[HSE06 on r2SCAN+rVV10 geometries] two Sc atoms substituting for Al, paired, at the 180° domain wall on (11-20) in wurtzite AlN, the armchair inversion boundary, charge 0, defect at (0.333, 0.667, 0) and (-0.333, 0.333, -0.5) of the non-polar parent's cell, one defect per 107 Å² of wall, wall moving held flat (remark: not checked against measurements): maximum cumulative energy rise as the domain wall passes the defect, easier direction = 2.134 eV, overall barrier to wall passage through the defect, higher-barrier direction = 2.151 eV, barrier to domain-wall motion in the defect-free reference, same wall area = 2.017 eV